DFT results

SCAN+rVV10 run on AlWMo2Co12 (space group P-6m2) (remark: doubtful: it includes the strain energy of another functional's geometry) finished: formation enthalpy = 0.06 eV atom⁻¹
AM05 run on CoNiPd2 (space group P-6m2) (remark: doubtful: it includes the strain energy of another functional's geometry) finished: formation enthalpy = 0.11 eV atom⁻¹
PET-OMat-S (machine-learned potential) run on Pd2SbTe3 (space group P-3m1) finished: formation enthalpy = -0.33 eV atom⁻¹
PET-MAD-S 1.6+D3(BJ) (machine-learned potential) run on ordered Ge1.5Si1.5N4 (space group R3) finished: formation enthalpy = -0.72 eV atom⁻¹
DFT-r2SCAN run on Cr5Al (space group C2/m) finished: formation enthalpy = 0.17 eV atom⁻¹
GAM run on BaLaNiAsO6 (space group Cm) (remark: doubtful: it includes the strain energy of another functional's geometry) finished: formation enthalpy = -1.71 eV atom⁻¹
DFT (LDA) run on Li3AgLu4Te8 (space group P-3m1) finished: formation enthalpy = -1.14 eV atom⁻¹
DFT-PBEsol run on Cd6S2SeTe3 (space group P3m1) finished: formation enthalpy = -0.46 eV atom⁻¹
DFT-PBEsol run on SrNiCuSi (space group R3m) finished: formation enthalpy = -0.42 eV atom⁻¹
DFT-PBEsol run on ordered Rb0.5Na0.5AgSe (space group C2/m) finished: formation enthalpy = -0.51 eV atom⁻¹
DFT-HSE06 run on KScTe2 (space group R-3m) finished: formation enthalpy = -1.46 eV atom⁻¹
r²SCAN-L run on Cu9Ni2Au (space group P4/mmm) finished: formation enthalpy = 0.00 eV atom⁻¹
DFT-PBEsol run on TaZrW2C4 (space group P2/m) finished: formation enthalpy = -0.38 eV atom⁻¹
DFT (LDA) run on C20H14P2O2 (space group P-1) (remark: doubtful: it includes the strain energy of another functional's geometry) finished: formation enthalpy = -0.06 eV atom⁻¹
HSE06+D3(BJ) run on H2HgF4 (space group C2/m) (remark: doubtful: it includes the strain energy of another functional's geometry) finished: formation enthalpy = -1.58 eV atom⁻¹
rMS-RPBEl run on CoZn2Ge (space group P63/mmc) (remark: doubtful: it includes the strain energy of another functional's geometry) finished: formation enthalpy = -0.13 eV atom⁻¹
DFT-r2SCAN run on ScPt6Ag (space group P4/mmm) finished: formation enthalpy = -0.57 eV atom⁻¹
DFT-PBEsol run on ordered Cs0.5K0.5TlSe2 (space group I4) finished: formation enthalpy = -0.64 eV atom⁻¹
DFT-PBEsol run on Hf2Zr2CrN5 (space group Immm), ferromagnetic order finished: formation enthalpy = -1.65 eV atom⁻¹
DFT-r2SCAN run on ScBiTe (space group P4/nmm) finished: formation enthalpy = -0.85 eV atom⁻¹
rev-vdW-DF2 run on AuPS2 (space group Pm) finished: formation enthalpy = -0.17 eV atom⁻¹
DFT-r2SCAN run on LaCdIn5 (space group P4/mmm) finished: formation enthalpy = -0.31 eV atom⁻¹
DFT-HSE06 run on BeZn5Se2Te4 (space group P3m1) finished: formation enthalpy = -0.64 eV atom⁻¹
DFT-PBEsol run on CuAg5 (space group Cmmm) finished: formation enthalpy = 0.05 eV atom⁻¹